Y2PdAg (P4/mmm) by OFR2 -> mean Fermi velocity 5.811 10⁵ m/s
tetragonal ZrS (P4/nmm), ε$_{biax}$ = +0.8% in the (110) plane by rev-vdW-DF2 (remark: doubtful) -> mean Fermi velocity 4.721 10⁵ m/s
orthorhombic NiAl$_3$ (Pmmm) by HSE06 hybrid DFT (remark: doubtful) -> mean Fermi velocity 8.494 10⁵ m/s
L1₂-ordered Pt$_3$Ag, +1.6% axial strain along [001] at fixed cross-section by HSE06 hybrid DFT -> mean Fermi velocity 5.434 10⁵ m/s, energy relative to the unstrained cell 3.319 meV/atom, uniaxial stress, positive in tension 4.135 GPa
cubic PdAg$_3$ (Pm$\bar{3}$m) by r2SCAN+SOC -> mean Fermi velocity 9.718 10⁵ m/s
WMoNi2 (Pm) by DFT (PBEsol) (remark: doubtful) -> mean Fermi velocity 3.185 10⁵ m/s
hexagonal ZrAgZn (P$\bar{6}$m2) by LDA (VWN) -> mean Fermi velocity 4.020 10⁵ m/s
CaSn2Sb (P4/mmm), -4.5% biaxial strain in the (001) plane by HSE06 hybrid DFT (remark: doubtful) -> mean Fermi velocity 8.911 10⁵ m/s, energy relative to the unstrained cell 28.68 meV/atom
CsCl-type MnPd, +1.8% [110]/[001] shear strain by rVV10 (remark: not the ground state; doubtful) -> mean Fermi velocity 4.781 10⁵ m/s
cubic V (Im$\bar{3}$m), under uniaxial strain of +0.75% in the [111] direction by HSE06 hybrid DFT -> mean Fermi velocity 5.205 10⁵ m/s
ZrAl (Cmcm), on the lattice of ZrSi by DFT (PBEsol) (remark: doubtful) -> mean Fermi velocity 3.706 10⁵ m/s
L12 Pt$_3$Ti (Pm$\bar{3}$m) by DFT (PBEsol) -> mean Fermi velocity 2.447 10⁵ m/s